DD-RSH-CAM with spin-orbit coupling run on trigonal Br2Cd3 [P-3m1] finished: calculated E_g^dir − E_g (DD-RSH-CAM) = 0.52 eV
DD-RSH-CAM with spin-orbit coupling run on Mg4ZnO5 [I4/m] finished: calculated E_g^dir − E_g (DD-RSH-CAM) = 0.29 eV
DD-RSH-CAM with spin-orbit coupling run on tetragonal S5Zn6 [I-4m2] finished: calculated E_g^dir − E_g (DD-RSH-CAM) = 0.11 eV
DD-RSH-CAM with spin-orbit coupling run on BaAg2Cl4 [I422] finished: calculated E_g^dir − E_g (DD-RSH-CAM) = 0.15 eV
DD-RSH-CAM with spin-orbit coupling run on triclinic AgCdInS3 [P1] finished: calculated E_g^dir − E_g (DD-RSH-CAM) = 0.00 eV
DD-RSH-CAM with spin-orbit coupling run on tetragonal S3Zn [P-421m] finished: calculated E_g^dir − E_g (DD-RSH-CAM) = 0.00 eV
DD-RSH-CAM with spin-orbit coupling run on LiMgI3 [P-31m] finished: calculated E_g^dir − E_g (DD-RSH-CAM) = 0.00 eV
DD-RSH-CAM with spin-orbit coupling run on trigonal BiSCl (bismuth sulfochloride) [P-3m1] finished: calculated E_g^dir − E_g (DD-RSH-CAM) = 0.00 eV